| Formula | Case | Method | Remark | Result |
|---|---|---|---|---|
| (101) surface of α-cristobalite SiO2 with 4.9 Q³ silanols/nm² | band of the Si-O stretch of O bonded to Ge and Si (mixed with the bend of OH bonded to Ge; Ge-O stretch of O bonded to Ge and Si; 2 modes per cell) at the reacting site before the step Ge-O-H* + Hf(NMe2)4 → Ge-O-Hf(NMe2)3* + HNMe2 (earlier: GeCl4 binds at O-H and loses Cl as HCl, then H2O replaces the grafted group's Cl with OH, releasing HCl (three times)), cell covering 1.6 square nanometres | rev-vdW-DF2 | not checked against measurements | infrared intensity (per cell, field normal to the surface) 330 km/mol |
| amorphous InGaZnO4 with 6.9 OH/nm² | band of the Al-Cl stretch of Cl bonded to Al (one mode per cell) at the reacting site after the step O-AlCl2* + H2O → O-AlCl(OH)* + HCl (earlier: AlCl3 monomer binds at O-H and loses Cl as HCl), cell covering 1.2 square nanometres | PBEsol | not checked against measurements; one small patch, and a learned potential made the glass; the product may have lower forms | infrared intensity (per cell, field normal to the surface) 21 km/mol |
| otherwise clean Si(001)-2×1 | band of the bend of SiH bonded to three Si (4 modes per cell) at the reacting site before the step H* + H* → H2(g) (at the two atoms of one dimer (Si-H and Si-H)), 2.4 nm² cell | PBEsol | not checked against measurements | infrared intensity (per cell, field normal to the surface) 0.2 km/mol |
| hydroxylated hexagonal La2O3(0001), with 10.0 OH per nm² | band of the bend of OH bonded to three La (the highest in wavenumber of 3 such; one mode per cell) at the reacting site after the step O-HfCl3* + H2O → O-HfCl2(OH)* + HCl (earlier: HfCl4 binds at O-H and loses Cl as HCl), 1.2 nm² cell | PBEsol | not checked against measurements; one of several forms of this termination; the product may have lower forms; rough, from few k-points | infrared intensity (per cell, summed over both in-plane directions) 190 km/mol |
| clean InAs(110) slab | band of the antisymmetric Si-C stretch of CH3 bonded to Si (mixed with the rock of CH3 bonded to Si; one mode per cell) at the reacting site after the step SiMe3(NMe2) → SiMe3* + NMe2*, cell covering 1.6 square nanometres | PBEsol | not checked against measurements; the product may have lower forms; rough, from few k-points | infrared intensity (per cell, summed over both in-plane directions) 17 km/mol |
| β-Si3N4(0001) functionalized with NH2 at 6.0/nm² and NH at 6.0/nm² | band of the scissor of NH2 bonded to Hf and Si (one mode per cell) at the reacting site after the step N-Hf(NH2)(NEtMe)2* + NH3 → N-Hf(NH2)2(NEtMe)* + HNEtMe (earlier: Hf(NEtMe)4 binds at N-H and loses NEtMe as HNEtMe, then NH3 replaces the grafted group's NEtMe with NH2, releasing HNEtMe), cell covering 1.5 square nanometres | rev-vdW-DF2 | not checked against measurements; the product may have lower forms | infrared intensity (per cell, field normal to the surface) 3.6 km/mol |
| bare Ru(0001) | band of the skeletal bend at Si bonded to three C and three Ru (mixed with the symmetric Ru-Si stretch of Si bonded to three C and three Ru; Ru-C stretch of CH3 bonded to Ru and Si; one mode per cell) at the reacting site after the step SiHMe3 → SiMe3* + H*, 1.0 nm² cell | r2SCAN+rVV10 | not checked against measurements; the product may have lower forms | infrared intensity (per cell, field normal to the surface) 6.4 km/mol |
| Mo(110) with no preadsorbed species | band of the umbrella of CH3 bonded to N (2 modes per cell) at the reacting site before the step NMe2* + H* → HNMe2 (earlier: HNMe2 dissociates at a bond to H), cell covering 1.1 square nanometres | r2SCAN+rVV10 | not checked against measurements | infrared intensity (per cell, field normal to the surface) 0.9 km/mol |
| pristine Ge(100) in the p(2×2) asymmetric-dimer structure | band of the antisymmetric deformation of CH3 bonded to N (mixed with the umbrella of CH3 bonded to N; 16 modes per cell) at the reacting site after the step Hf(NMe2)4 → Hf(NMe2)3* + NMe2*, cell covering 1.3 square nanometres | PBEsol | not checked against measurements; another conformer than in r2SCAN+rVV10; the product may have lower forms | infrared intensity (per cell, field normal to the surface) 29 km/mol |
| aminated monoclinic HfO2(001), with 3.8 bridging NH2 and 3.8 bridging OH per nm² | band of the bend of NH bonded to three Hf (the higher in wavenumber of 2 such; one mode per cell) at the reacting site after the step N-H* + HfCl4 → N-HfCl3* + HCl, 1.1 nm² cell | PBEsol | not checked against measurements; the product may have lower forms; rough, from few k-points | infrared intensity (per cell, summed over both in-plane directions) 150 km/mol |
| Ir(111) with no preadsorbed species | band of the C-C stretch of CH bonded to two C and Co (the lower in wavenumber of 2 such; one mode per cell) at the reacting site after the step CoCp(CO)2 → Co(C5H5)(CO)* + CO*, cell covering 1.0 square nanometres | r2SCAN+rVV10 | not checked against measurements; the product may have lower forms | infrared intensity (per cell, field normal to the surface) 0.2 km/mol |
| Cl-terminated Si0.5Ge0.5(100)-(2×1) (one Cl per dimer atom) | band of the Si-Cl stretch of Cl bonded to Si (4 modes per cell), cell covering 1.2 square nanometres | rev-vdW-DF2 | not checked against measurements; one random arrangement of the alloy | infrared intensity (per cell, field normal to the surface) 52 km/mol |